Simulation summary

[hybrid DFT (HSE06)] CdGaSbTe [R3m]: calculated E_g (direct) = 0.614 eV, orientationally averaged effective hole mass (harmonic average) = 0.099 mₑ
[DFT (r2SCAN)] K₂SICl₃Br₂ [Fmm2]: calculated E_g (direct) = 1.781 eV
[hybrid DFT (HSE06)] Be2Mg2Se3S [Cm]: calculated E_g (direct) = 3.747 eV, orientationally averaged effective hole mass (harmonic average) = 0.521 mₑ
[hybrid DFT (HSE06)] manganese metasilicate (MnSiO₃) [R3̄], (0001) biaxial strain, ε = -0.8%: calculated E_g (direct) = 5.507 eV, maximum atom-resolved spin moment = 4.308 Bohr magnetons, strain-induced change in total energy = 1.912 meV per atom, average in-plane stress (σ_xx + σ_yy)/2 (tensile > 0) = -4.080 GPa
[AM05] Cd₃STe₂ [Imm2], (001) biaxial strain, ε = -3%: calculated E_g (direct) = 0.582 eV
[hybrid DFT (HSE06)] GeZr₂S₃Se₃ [P3m1], (101̄0) biaxial strain, ε = +1.5%: calculated E_g (direct) = 1.382 eV
[Hartree-Fock] nickel dioxide (NiO₂) [P6₃mc], (0001) biaxial strain, ε = +1.5%: calculated E_g (direct) = 11.46 eV
[GW (G₀W₀@r2SCAN)] lead metaantimonate (PbSb₂O₆) [C2/m], at the lattice parameters of PbV₂O₆: calculated E_g (direct) = 2.515 eV
[OFR2] Tl₃Ga₃SeS₂Te₃ [P1], 1 GPa: calculated E_g (direct) = 0.496 eV
[HSEsol] elpasolite K₂LiAlH₆, +1.6% (001) biaxial strain, out-of-plane dimension fixed: calculated E_g (direct) = 3.724 eV
[hybrid DFT (HSE06)] HfZrSi2O8 [I-4], -2.4% biaxial strain in the (001) plane: calculated E_g (direct) = 6.527 eV
[GFN1-xTB (tight binding)] SiGe [P63mc], +0.5% biaxial strain in the (10-10) plane: calculated E_g (direct) = 1.156 eV